Calculated properties

r2SCAN gives FrY3F10 (Fm-3m) an electron effective mass of 3.10 electron masses.
r2SCAN predicts that Al$_3$Ir$_4$Ti (I4/mmm, No. 139) has a mean Bader charge (Ti) of 1.61 e, a mean Bader charge (Ir) of -2.07 e and a mean Bader charge (Al) of 2.22 e.
r2SCAN gives LaCo4 (I4/mmm) an absorption of a small sphere in water (400 to 700 nm) of 16 μm²/μm³ and an absorption of a small sphere in water (700 to 1350 nm) of 4.7 μm²/μm³.
r2SCAN+U gives BaGd2Mn2O7 (P42/mnm) an interband ε2 (3 eV) of 1.1 and an interband ε2 (5 eV) of 2.1.